formula; space group; case; theory; result
LaSi4C4; P-6m2; -; DFT (PBEsol); volume 18.1 Å³/atom
Zr3RuZn2; I4/mmm; I4/mmm configuration, 67% heteroatomic pairs; SG4; density of states within about 0.4 eV of the Fermi level 0.636 states/eV per atom
MgSc2HfO6; R-3; -; r2SCAN meta-GGA; "hole mass (harmonic mean over directions) 2.933 m_e; shear modulus (Hill average) 78.01 GPa; Young's modulus (Hill average) 195.0 GPa; elastic constant C11 361.6 GPa; elastic constant C12 124.8 GPa"
MnGaAl3; Imma; -0.75% (001) biaxial strain; PBEsol+DMFT; "largest lasting moment of a d shell in the paramagnet 0.543 μB; largest instantaneous moment of a d shell 1.962 μB; mass enhancement of the quasiparticles 1.482"